{"formula": "α-cristobalite SiO2(101) surface with 4.9 single silanol groups per nm²", "case": "C atom (in a molecule with no bond to the surface; bonded to 3 H and C; C-C 1.52 Å) of intact adsorbed Zr(NEtMe)4, θ = 0.61 nm⁻²", "xc": "HSE06 ΔSCF on r2SCAN+rVV10 geometries", "remark": "its lab check passed, but had no case like this; at best metastable, as a reacted form is lower", "C 1s BE (vs. E_vac of the adsorbate-free surface, one-point calibration to experiment) [eV]": 290.51}
{"formula": "HfO2(001) (monoclinic, hydroxylated, bridging OH at 7.6 nm⁻²)", "case": "C atom (in C4H12HfN2; bonded to 3 H and N; one of 4 alike) of the adsorbed product of the step O-H* + O-Hf(NMe2)3* → (O)2Hf(NMe2)2* + HNMe2 (earlier: Hf(NMe2)4 binds at O-H and loses NMe2 as HNMe2), θ = 0.95 nm⁻²", "xc": "r2SCAN ΔSCF on r2SCAN+rVV10 geometries", "remark": "its lab check passed, but had no case like this; the product may have lower forms", "C 1s BE (vs. E_vac of the adsorbate-free surface, one-point calibration to experiment) [eV]": 290.54}
{"formula": "β-Si3N4(0001) slab with 6.0 F and 6.0 NH per nm² on its surface", "case": "C atom (in C2H5; bonded to 3 H and C) of reacted AlEt3 (split into C4H10AlF (with F from the slab, on F) and C2H5 (on Si)), θ = 0.67 nm⁻²", "xc": "r2SCAN ΔSCF on r2SCAN+rVV10 geometries", "remark": "its lab check passed, but had no case like this; other products may be lower", "C 1s BE (vs. E_vac of the adsorbate-free surface, one-point calibration to experiment) [eV]": 290.23}
{"formula": "bare, unpassivated (0001) surface of the α polymorph of Al2O3", "case": "C atom (bonded to 3 H and N) of intact adsorbed MeNH2, θ = 0.73 nm⁻²", "xc": "PBEsol ΔSCF on r2SCAN+rVV10 geometries", "C 1s BE (vs. E_vac of the adsorbate-free surface, one-point calibration to experiment) [eV]": 291.98}